Crystal, Symmetry, Functional, Remark, Energy of formation [eV per atom], experiment
Y3Co2Ni, P4/mmm, PET-OMat-S (machine-learned potential), -, -0.22, -
Ta2W2Mo, R-3m, MACE-MPA-0 (machine-learned potential), -, -0.09, -
X1-Lu2SiO5, -, SevenNet-l3i5 (machine-learned potential), -, -3.40, -
KAgF3, Pm-3m, r2SCAN, -, -2.06, -
Zn4Ga5Al2, C2/m, r2SCAN, doubtful: it includes the strain energy of another functional's geometry, 0.10, -
InGaSb2, I-42d, PET-MAD-S 1.6+D3(BJ) (machine-learned potential), -, -0.20, -
TaCo4Al5, P4/mmm, mBEEF, doubtful: it includes the strain energy of another functional's geometry, -0.61, -
Sr6HfO8, Fm-3m, MACE-MPA-0 (machine-learned potential), -, -3.08, -
MgZrRh, Pnma, r²SCAN-L, doubtful: it includes the strain energy of another functional's geometry, -0.55, -
InGa2Al3Sb6, R3, vdW-DF2, doubtful: it includes the strain energy of another functional's geometry, -0.17, -
SrTe3, P-42_1m, r²SCAN+rVV10, -, -0.94, -
Ca4MgTe3S2, Imm2, LDA, doubtful: it includes the strain energy of another functional's geometry, -1.70, -
CdAl4SbAsP2Se, Pm, PBEsol, -, -0.41, -
SrCo5P2, Immm, r2SCAN, -, -0.28, -
In4Ga2Te3Se3, Cm, LDA, doubtful: it includes the strain energy of another functional's geometry, -0.37, -
AlAsO4, P2_1, r2SCAN, -, -2.15, AlAsO4 (P3121): formation enthalpy -1431.1 kJ/mol (298.15 K)
Ta3IrRh2, P4/mmm, r2SCAN, -, -0.55, -
Cs2Ga2As2O, C2/m, HSE06, -, -0.90, -
MoCrAs4, Cm, PBEsol, -, -0.25, -
MgSe2, C2/m, r2SCAN, doubtful: it relaxed to a cell whose proportions differ from the given one's by over 8%, -0.88, -
Y2SnC, R-3m, LDA, doubtful: it includes the strain energy of another functional's geometry, -0.57, -
Cd2ZnSeSTe, Cm, r2SCAN, doubtful: it includes the strain energy of another functional's geometry, -0.64, -
Ti4CoPd, P4/mmm, HSE06, doubtful: it includes the strain energy of another functional's geometry, -0.42, -
LaZnAl, C2/m, BLYP, doubtful: it includes the strain energy of another functional's geometry, -0.47, -